Zr2N (space group No. 58) / vdW-DF / formation energy per atom -1.39 eV per atom
chalcopyrite CuGaSe2 (space group I-42d), -1.6% uniaxial strain along [100] / CHGNet 0.3.0+D3(BJ) (machine-learned potential) / lowest zone-centre optic mode frequency (negative when imaginary) 23.21 1/cm
TiVSi2 (space group Pmc21) / PET-OMat-S (machine-learned potential) / G_VRH 91.91 GPa / VRH Young's modulus 230.6 GPa / VRH Poisson's ratio 0.255 / polycrystalline longitudinal elastic wave velocity vl 7.796 km s⁻¹ / speed of sound (shear waves, polycrystal) 4.473 km s⁻¹ / ΘD (elastic) 613.7 K
K2TlVSe4 (space group I-42m), at 1.5 GPa / r²SCAN (remark: without LO-TO splitting) / top zone-centre optical mode 379 1/cm
SrCaPb2TeSeS2 (space group Pm) / LDA (remark: doubtful: it includes the strain energy of another functional's geometry) / energy of mixing ΔE_mix (reference states: SrCaPb2TeS3 and SrCaPb2TeSe3, both in space group Pm) -11.13 meV per atom
Ti2Ag5Au (space group No. 65) / HSE (remark: doubtful: the cell and its end members may not have kept one structure) / energy of mixing ΔE_mix (reference states: TiAu3 and TiAg3, both in space group I4/mmm) -56.12 meV per atom
NiAs-type SnCu / HSE03 / lowest zone-centre optic mode frequency (negative when imaginary) 100.6 1/cm
NbTa2W3 (space group No. 38) / TM / density of states N(E) averaged over approximately EF ± 0.2 eV 0.733 states/eV per atom
Ti4NbC4 (space group No. 87) / MACE-MPA-0 (machine-learned potential) / lowest zone-centre optic mode frequency (negative when imaginary) 166.5 1/cm
ZrMoS4 (space group No. 59), ε_[100] = +2.4%, uniaxial / SCAN / computed band gap Eg 0.00 eV
V5RuGa2 (space group No. 115) / GGA-PBEsol / C33 386.9 GPa / C44 79.95 GPa / VRH Poisson's ratio 0.308 / polycrystalline longitudinal elastic wave velocity vl 6.461 km s⁻¹ / speed of sound (shear waves, polycrystal) 3.400 km s⁻¹ / ΘD (elastic) 480.5 K
A15 V3Pd / r²SCAN / B0 213 GPa
Nb2CdC (space group No. 194) / GGA-PBEsol / density of states N(E) averaged over approximately EF ± 0.2 eV 0.420 states/eV per atom / G_VRH 92.80 GPa / VRH Young's modulus 234.1 GPa / C11 306.1 GPa / C12 103.8 GPa / C13 99.48 GPa
Al6AsSb5 (space group No. 156) / PET-OMAD-S (machine-learned potential) / B0 53 GPa
InScO3 (space group No. 161), at the lattice parameters of YScO3 / HSE06+BSE / n(589 nm) with excitonic effects 2.271
Ti4C (space group No. 141) / SOGGA / volume 13.9 Å3/atom